| Crystal | Space group | System | Theory | Remark | Result |
|---|---|---|---|---|---|
| bare Rh(111) | - | Zr atom (bonded to 4 Cl, and to 4 Rh of the surface) of intact adsorbed ZrCl4, coverage 1.01 per nm² | r2SCAN ΔSCF on r2SCAN+rVV10 geometries | not checked against measurements; less sure for a transition metal in a compound | Zr 3d5/2 binding energy shift relative to Zr bonded to 4 Cl in gas-phase ZrCl4, with the work function of the adsorbate-free surface added -3.89 eV; initial-state Zr 3d5/2 binding energy shift (vs. Zr bound to 4 Cl in gaseous ZrCl4, work function of the adsorbate-free surface added) -0.77 eV; screening contribution to the Zr 3d5/2 binding energy shift with respect to Zr bound to 4 Cl in gaseous ZrCl4, with the work function of the adsorbate-free surface added -3.12 eV |
| α-quartz SiO2(0001) with 9.7 geminal silanols per nm² | - | ordered monolayer of the silanetriol C12H28O3Si (O-H* + R-Si(OH)3 → O-Si(OH)2R* + H2O, R = dodecyl), 4.87 molecules per nm², 1 per cell | rev-vdW-DF2 | this kind of calculation missed its lab check; the silanes aren't cross-linked; includes a rearrangement of the surface | z_max(molecules) − z_max(uncoated surface), excluding H atoms 14.5 Å |
| lone Co atom adsorbed on Ta(110) with both in-plane lattice constants expanded by 3% | - | - | r2SCAN+rVV10 | functionals disagree on its spin | shortest distance to an Ta atom at the most stable adsorption site 2.46 Å; height above the topmost atom of the clean surface at the most stable adsorption site 1.58 Å; atoms-in-molecules (AIM) charge at the lowest-energy site -0.64 e; abs(μ_spin) on the adatom (Hirshfeld, lowest site) 1.68 μB |
| SiH4/TiN(100) adsorption system with a bare substrate | - | molecular adsorbate, areal density 0.86 nm⁻² | r2SCAN+rVV10 | - | substrate deformation energy E_def,sub 0.40 eV; molecular deformation energy on adsorption 2.90 eV; interaction energy of the strained adsorbate and surface in the distortion/interaction analysis -4.14 eV; non-local van der Waals contribution to the adsorption energy -0.27 eV; adsorption-induced change in zero-point energy 0.05 eV; highest harmonic vibrational frequency of the adsorbate 2056 1/cm |
| product-side complex on the gas-phase pathway from Hf(CH3CH2NCH3)4 + SiH3OH to Hf(CH3CH2NCH3)3(OSiH3) + CH3CH2NHCH3 | - | singlet; second reactant: a molecular model of a lone silanol, in its smallest model; surface modeled: silica | r2SCAN-D4//ωB97X-D3(BJ) | not checked against measurements | H(298 K) − ΣH(free reactants, 298 K) -153.5 kJ/mol |
| gaseous WCl2(OH)⁻ | - | triplet, anion of: dichloro(hydroxo)tungsten | ωB97X-D3(BJ) | a ground state's spin is unsure | energy of zero-point vibrations 0.406 eV; lowest vibrational frequency in the harmonic approximation 76 1/cm; highest harmonic vibrational frequency 3667 1/cm |
| β-Si3N4(0001) functionalized with NH2 at 6.0/nm² and NH at 6.0/nm² | - | band of the symmetric Si-H stretch of SiH2 bonded to I and N (one mode per cell) at the reacting site after the step N-H* + SiH2I2 → N-SiH2I* + HI, cell area 1.5 nm² | PBEsol | such values missed their lab check in r2SCAN+rVV10; the product may have lower forms | harmonic frequency 2153 1/cm |
| surface reaction CH2CN_ads → CHCN_ads + H_ads on single-crystal Ni(111) | - | - | r2SCAN+rVV10//rev-vdW-DF2 | the same calculation in rev-vdW-DF2 missed its lab check | forward barrier E_a,fwd, referenced to the adsorbed reactant 0.91 eV |
| amorphous HfO2 surface with an OH density of 6.7 nm⁻² | - | reaction O-H* + Ru(tmm)(CO)3 → O-Ru(CO)3(tmm·H)* (Ru(tmm)(CO)3 = tricarbonyl(trimethylenemethane)ruthenium) at a full inhibitor layer of butylphosphonic acid (bound by BuPO3H2 + OH* → PC4H10O3* + H2O; 3.3 per nm²), 1.19 nm² supercell | rev-vdW-DF2//r2SCAN+rVV10 | not checked against measurements; a higher saddle may lie on the way; from a constrained structure, not a true saddle; one patch of a glass that a learned potential made | transition-state energy relative to the separated reactants 2.24 eV; energy barrier with respect to the adsorbed state 2.77 eV; E_TS(inhibited) − E_TS(uninhibited), each at its best site 1.71 eV |
| Mo3Al intermetallic | No. 223 | (100) slab, outer planes as cut: Mo/AlMo2/Mo/AlMo2 at depths of 0.0/1.2/2.5/3.7 Å | RPBE//rev-vdW-DF2 | not checked against measurements | surface energy γ (at mid-range chemical potentials) 2.8 J/m2 |
| amorphous-phase InGaZnO4 | - | O atom (bonded to 2 In and 1 Ga; 3.51 Å from the defect) at an O vacancy (charge +2; the missing O was bonded to 3 In and 1 Zn; nearest metals In at 2.2 Å, Zn at 2.3 Å, In at 2.4 Å, In at 2.6 Å and Ga at 3.1 Å) | r2SCAN | such values missed their lab check; a learned potential made the glass | ¹⁷O quadrupolar coupling constant C_Q 3.97 MHz; η_Q 0.78 |
| the aqueous reaction H3PO4 + Ti(NH2)3(NHTi(NH2)3) → Ti(NH2)4 + Ti(NH2)3(OP(O)(OH)2) | - | undissociated molecules at 1 mol/L in pure water, no explicit solvent | ωB97M-V/SMD//B3LYP-D4 | checked against only a few measurements | reaction free energy at 25 °C -118.3 kJ/mol; electronic energy of reaction -115.8 kJ/mol |
| P_Ti in TiSi2(131) (C54 phase, Si/Ti termination, site depth 4.6 Å) | - | axis convention a < b < c | rev-vdW-DF2 | - | z(P) − z(top atoms of clean surface) -4.39 Å; P displacement from the ideal lattice site 0.73 Å; d_min(P–Si) 2.23 Å; q_Bader(P) -1.14 e; maximum atomic displacement d_max in the host 0.27 Å |
| Mo(NH)Br4 adsorbed on the Mo/N-terminated (001) surface of β-Mo2N | - | - | RPBE//rev-vdW-DF2 | the same calculation in rev-vdW-DF2 missed its lab check | E_form using solid Mo and HBr, NH3 and H2 gases as references -4.87 eV |
| Cl-doped amorphous In-Zn-O (one Cl_O, In:Zn = 1:2) | - | charge +1, as a chloride ion, with Cl bonded to Zn at 2.42 Å, In at 2.50 Å, In at 2.56 Å, Zn at 2.75 Å | r2SCAN | a learned potential made the glass | harmonic frequency of the defect's highest localized mode with the host clamped 314 1/cm; Bader charge of that Cl -0.66 e |
| NH2 adsorbed on Mo/Si-terminated tetragonal MoSi2(110) | - | - | r2SCAN+rVV10//rev-vdW-DF2 | the same calculation in rev-vdW-DF2 missed its lab check | E_f (vs. NH3(g), H2(g)) -0.91 eV |
| pristine Mo(110) | - | inhibitor layer of FC6H4NH2 (bound by FC6H4NH2 → C6H5NF* + ½ H2), 1.54 nm² supercell | rev-vdW-DF2//r2SCAN+rVV10 | r2SCAN+rVV10 missed its lab check on layers' densities and losses; the full layer is bonded otherwise than a lone molecule | areal density at saturation (limit: no sites left, or further molecules bound more than 2.0 eV less strongly than the first) 2.6 molecules per nm² |
| reaction cyclo[CH(Si)CHCHCHCH]* → (Cp)* + Si* on Co/Si-terminated CoSi(100) | - | - | optB88-vdW//rev-vdW-DF2 | not checked against measurements | reaction energy for separately adsorbed reactants and products -0.04 eV |
| amorphous In-Ga-Zn oxide (In:Ga:Zn = 1:2:1) | - | H atom (neighbours Zn at 1.82 Å (which has 4 O), In at 1.90 Å (5 O); nearest O at 2.48 and 2.49 Å) at interstitial H (charge -1; as H on metal; nearest metals Zn at 1.8 Å, In at 1.9 Å, Zn at 2.8 Å, Ga at 3.0 Å and Zn at 3.2 Å) | HSE06 on r2SCAN geometries | such values missed their lab check, which had only other elements; a learned potential made the glass; usually not the lowest form at this charge; includes a lasting rearrangement of the glass | ²H quadrupole coupling C_Q (eQV_zz/h) 0.032 MHz; η_Q 0.84 |
| Ir(111)-(2×2) with 0.25 ML of O in fcc sites | - | surface O atom (bonded to Ir, and to Ta of the adsorbate; 0.8 Å above the adsorbate-free surface's top heavy atom) beside reacted TaCl5 (split into Cl4Ta (on Ir and O) and Cl (on Ir)), adsorbed at a surface density of 0.98 × 10¹⁴ per cm² | PBEsol ΔSCF on r2SCAN+rVV10 geometries | its lab check passed, but had no case like this; other products may be lower | O 1s binding energy (referenced to the Fermi level, calibrated to one measured line) 529.92 eV |
| free pair of neutral potassium and lead atoms | - | lowest unrestricted SCF solution located | scalar-relativistic r2SCAN | - | N↑ − N↓ at 0.7 Å separation 3; N↑ − N↓ at 0.8 Å separation 3; N↑ − N↓ at 0.9 Å separation 1; N↑ − N↓ at 1 Å separation 1; N↑ − N↓ at 1.1 Å separation 1; N↑ − N↓ at 1.2 Å separation 1 |
| gas-phase reaction Si(CH3)3(NHSi(CH3)3) + cyclo[OSiH2OSiH2OSiH2OSiH2] → Si(CH3)3(NHSiH2OSiH2OSiH2OSiH2OSi(CH3)3) | - | second reactant: a molecular model of a siloxane ring of four Si; surface modeled: silica | ωB97X-D3(BJ) | - | Si–N distance in the product (broken bond) 3.93 Å; Mayer bond order of the broken Si-N bond in the product 0.00; Si-O distance in the product (new bond) 1.67 Å; MBO of the newly formed Si–O bond in the product 0.99; Si-N distance in the product (new bond) 1.70 Å; MBO of the newly formed Si–N bond in the product 1.15 |
| Co_3/Si0.5Ge0.5(100)-(2×1) with each surface dimer atom capped by one H | - | putative ground state, reactive adsorption included | rev-vdW-DF2 | the same calculation in r2SCAN+rVV10 missed its lab check; an atom lies within the surface; includes the cost of raising sunken adatoms to the surface; it reacts with the surface, and a lower structure may well be missing; its magnetic state differs between methods | average adatom–adatom binding energy per atom of the cluster, isolated-adatom reference (positive = attractive) 0.51 eV |
| the gas-phase reaction Al(C2H5)2Cp → Al(C2H5)2 + Cp | - | - | rev-vdW-DF2//PBE0-D3(BJ) | not checked against measurements | Δ_rH(298 K) 314.8 kJ/mol |
| trigonal YOF | - | carbon interstitial | HSE06 | a lower state may be missing; this method missed its lab check on levels | 0–0 transition energy for hole capture starting from charge state +1 3.32 eV; relaxation energy for hole capture in charge state +1 1.67 eV; ⟨ħω⟩ (h⁺ capture, initial q = +1) 81 meV; S (Huang–Rhys, lower bound) for h⁺ capture at q = +1 20.6; classical energy barrier for hole capture by multiphonon emission at charge +1 0.41 eV; PL peak position for radiative hole capture by the +1 charge state 1.66 eV |
| 3C-SiC | No. 216 | tantalum at the silicon position, N_defect = 1e20 cm^-3, charge state +1, free-carrier scattering omitted | PBEsol (partly with r2SCAN force constants) + T-matrix and Boltzmann transport | the same calculation in r2SCAN missed its lab check on dopants that give free carriers; the defect's scattering is probably a little low; from a small supercell, whose images affect the defect strongly | reduction in lattice thermal conductivity at 300 K 68 %; increase in inverse thermal conductivity at 300 K 4.5 m K/kW |
| polar o-Hf0.5Zr0.5O2 with 12.5% of the cations replaced by Ti | - | zero stress, one Hf14Zr14Ti4O64 SQS supercell, coherent switching path through the t-phase | r2SCAN | not checked against measurements; the band's highest image may be no saddle; the tetragonal structure is distorted | activation barrier for ferroelectric switching 46.7 meV per formula unit |
| Si(111) capped by a monolayer of H, one on each topmost Si | - | etch step Cl2(g) → Cl (on a further Si) + Cl (on a further Si), with the surface's Si-Si and Si-Si parted (the first reaction of Cl2 near the Si-Si back bond of (*Si)SiCl3; once the site has reacted with 2 HCl), 1.15 nm² surface cell | r2SCAN+rVV10 | - | zero-point correction to the activation barrier from the adsorbed state -0.05 eV; ΔZPE of the transition state relative to the separated reactants -0.04 eV; ZPVE correction to the adsorption energy before reaction 0.01 eV; ZPE(product) − ZPE(separated reactants) 0.02 eV |
| reaction of RuCl4 gas with 4 SiH(CH3)3 gas to form solid ruthenium, 4 SiCl(CH3)3(g) and 2 H2(g) | - | - | r2SCAN+rVV10//rev-vdW-DF2 | this method missed its lab check, putting depositions too far uphill | reaction energy (electronic) -6.16 eV; Δ_rG at 200 °C, p_i = 1 bar for every gas -6.49 eV; Δ_rG at 300 °C, p_i = 1 bar for every gas -6.55 eV; Δ_rG at 400 °C, p_i = 1 bar for every gas -6.62 eV |
| third intermediate in the aqueous cleavage of the Si-O bond of SiF2-O in the ring SiF2O(SiH2O)2 (a cluster model of strained SiO2) by HF2⁻ | - | 3 further explicit waters, etchant at 1 mol/L, associative path; at this point: adduct | ωB97M-V/SMD//B3LYP-D4 | - | Si-O Wiberg bond order (bond to the leaving group) 0.33; intrinsic atomic orbital (IAO) charge on the Si center 1.94 e; leaving-oxygen IAO charge -0.85 e |
| amorphous Al2O3 with 7.2 OH per nm² | - | reaction O-H* + Ru(EtCp)2 → O-Ru(EtCp)* + EtCpH (Ru(EtCp)2 = bis(ethylcyclopentadienyl)ruthenium) at a full inhibitor layer of butylphosphonic acid (bound by BuPO3H2 + OH* → PC4H10O3* + H2O; 5.4 per nm²), 1.11 nm² cell, gas at 10 Pa | transition-state theory on optB88-vdW//r2SCAN+rVV10 | not checked against measurements; from a constrained structure, not a true saddle; one patch of a glass that a learned potential made; the reference layer relaxed to a lower form; the slab has a lower form; with estimated vibrations | log10 of the first-order rate constant for reaction of the adsorbed species, in s⁻¹, at 250 °C -109.1 |
| Mn_Al substitution at the CSL Σ5 (310)[001] symmetric tilt boundary in θ CuAl2 | - | preferred segregation site, areal solute density 1/0.91 nm⁻² | r2SCAN | - | nearest Al neighbour distance from the Mn solute 2.65 Å; nearest Cu neighbour distance from the Mn solute 2.92 Å; Bader partial charge of the Mn impurity atom 0.24 e; Hirshfeld spin moment of the Mn solute 3.81 μB; Voronoi volume V_V of solute Mn 17.1 Å^3 |